DFT results

## N substituting for O, with extra H, close to the interface of amorphous Al$_{2}$O$_{3}$ with bixbyite-type In$_{2}$O$_{3}$(001), depth into In$_{2}$O$_{3}$ (bixbyite) from interface 1: 2.5 Å
HSE06 results
remark: one site in one model; shallow levels aren't counted; the passivant doesn't stay bonded at the defect; its depth differs with its charge
stable charge state with the Fermi level at the valence band maximum of bixbyite In$_{2}$O$_{3}$: 4 e
thermodynamically stable charge state q at E$_{F}$ = E$_{c}$ of bixbyite In$_{2}$O$_{3}$: 0.00 e